Simulation summary

CsInSiO$_{4}$ [Imm2] was studied in G0W0 from r2SCAN, where its calculated electronic energy gap E$_{g}$ in the G0W0 approximation equals 5.64 eV.
Within G0W0 from r2SCAN, Sc$_{2}$SeS$_{2}$ [C2/m] is found to have a calculated electronic energy gap E$_{g}$ in the G0W0 approximation of 1.96 eV.
Measurements on WO3 (phase not stated) find a band gap of 2.7 eV (indirect, approximate). tungsten(VI) oxide (WO$_{3}$) [P2$_{1}$/c] was studied in G0W0 from r2SCAN, where its calculated electronic energy gap E$_{g}$ in the G0W0 approximation equals 3.39 eV.
Sn$_{2}$GeS$_{6}$ [P$\bar{3}$1m] (against: ZnO) was studied in G0W0 from r2SCAN, where its calculated electronic energy gap E$_{g}$ in the G0W0 approximation equals 2.34 eV.